The (11-20) surface of SrLaPt2As2 (space group P-3m1) (4.3 Å film) was studied in BEEF-vdW, where its E_vac − EF equals 3.77 eV. A (110)-oriented surface of ScAg8Zn2 intermetallic (space group #12) (t_film = 7.9 Å) was studied in HSE06 hybrid DFT, where its E_vac − EF equals 4.22 eV. A (100)-oriented surface of CaZnGa3 intermetallic (space group #107) (t_film = 4.1 Å) was studied in HSEsol, where its E_vac − EF equals 4.11 eV. Within r2SCAN+SOC, the (100) surface of Pt5Cu2Ga (space group Pbam) (5.4 Å film) is found to have an E_vac − EF of 5.06 eV. Within r2SCAN meta-GGA, the (100) surface of MgPt4Pd4 (space group I4/mmm) (8.3 Å film) is found to have an E_vac − EF of 4.95 eV. Within HSEsol, the (111) surface of Cs2BiF6 (space group Fm-3m) (10.7 Å film) is found to have an E_vac − EF of 5.85 eV. A (110)-oriented surface of Sc3PdNi2 intermetallic (space group #123) (t_film = 9.0 Å) was studied in r2SCAN meta-GGA, where its E_vac − EF equals 3.55 eV. The (110) surface of HfPtNiIn (space group F-43m) (11.3 Å film) was studied in r2SCAN meta-GGA, where its E_vac − EF equals 4.29 eV. A sheet of Bi3Se4 (space group R-3m) (1 layer) was studied in rev-vdW-DF2 (remark: doubtful), where its E_vac − EF equals 4.81 eV. The (100) surface of BaNi2SnSb (space group P4/nmm) (6.8 Å film) was studied in r2SCAN meta-GGA, where its E_vac − EF equals 3.41 eV. Within GGA-PBEsol, a (110) film of Pd8In intermetallic (parent-cubic {100} orientation, thickness of about 12 Å, with replacement of the outermost palladium by platinum) is found to have an E_vac − EF of 5.73 eV. A (001)-oriented surface of CaIrIn4 intermetallic (space group #51) (t_film = 22.3 Å) was studied in r2SCAN meta-GGA, where its E_vac − EF equals 3.45 eV. Within N12-SX, the (110) surface of BaMg3 (space group Fm-3m) (5.5 Å film) is found to have an E_vac − EF of 2.29 eV. Within GGA-PBEsol, a (110) film of MnRhTe (manganese rhodium telluride) (~11 Å thick, indexed on the ordered crystal's axes, outermost Mn replaced by Cd) is found to have an E_vac − EF of 4.44 eV. Within GGA-PBEsol, the half-Heusler TaCoSn(110) surface (t_film = 6.2 Å) is found to have an E_vac − EF of 4.57 eV. Within GGA-PBEsol, the (110) surface of NbNi2Sn (space group Fm-3m) (10.8 Å film) is found to have an E_vac − EF of 4.62 eV. A (101)-oriented surface of Mg3AuAg2 intermetallic (space group #123) (t_film = 9.3 Å) was studied in GGA-PBEsol, where its E_vac − EF equals 3.72 eV. Within GGA-PBEsol, the (010) surface of HfNb11 (space group Cmmm) (20.9 Å film) is found to have an E_vac − EF of 4.64 eV. Within r2SCAN meta-GGA, a (010)-oriented surface of HfMoN2 (hafnium molybdenum nitride) (space group #62) (t_film = 4.5 Å) is found to have an E_vac − EF of 3.89 eV. Within HSE06 hybrid DFT, a (110)-oriented surface of Ba2SrIn intermetallic (space group #82) (t_film = 10.0 Å) is found to have an E_vac − EF of 2.30 eV. Within rMS-RPBEl, a (100)-oriented surface of ZrBi intermetallic (space group #129) (t_film = 11.9 Å) is found to have an E_vac − EF of 3.76 eV. Within HSEsol+SOC, a (110)-oriented surface of CaLaPdAu intermetallic (space group #216) (t_film = 12.7 Å) is found to have an E_vac − EF of 2.75 eV. A (101)-oriented surface of FeRh3Al2 intermetallic (space group #123) (t_film = 8.4 Å) was studied in r2SCAN meta-GGA, where its E_vac − EF equals 4.13 eV. A (010)-oriented surface of Y3RhNi intermetallic (space group #11) (t_film = 7.9 Å) was studied in DFT-LDA, where its E_vac − EF equals 2.50 eV. A (110)-oriented surface of VS (vanadium sulfide) (space group #62) (t_film = 4.1 Å) was studied in r2SCAN meta-GGA, where its E_vac − EF equals 4.33 eV. A (110)-oriented surface of Ca4Mg intermetallic (space group #114) (t_film = 19.9 Å) was studied in r2SCAN meta-GGA, where its E_vac − EF equals 2.65 eV. A (110)-oriented surface of NbW2Mo intermetallic (space group #216) (t_film = 6.7 Å) was studied in WC, where its E_vac − EF equals 4.50 eV. Within WC, the (110) surface of Y5CuIn4 (space group P4/mmm) (9.9 Å film) is found to have an E_vac − EF of 2.97 eV. A (010) film of CaZr5N6 (calcium zirconium nitride) (~15 Å thick ({110} of the parent cubic lattice)) was studied in HSE06 hybrid DFT, where its E_vac − EF equals 2.59 eV. Within r2SCAN+D3(BJ)+SOC, a sheet of Ta2Te3 (tantalum telluride) (space group #11) (1-layer) is found to have an E_vac − EF of 4.46 eV. The (11-20) surface of Sc4IrCoNi2 (space group R-3m) (6.6 Å film) was studied in GAM, where its E_vac − EF equals 3.63 eV. A (100)-oriented surface of Ti2Ru intermetallic (space group #139) (t_film = 7.6 Å) was studied in BEEF-vdW, where its E_vac − EF equals 3.81 eV.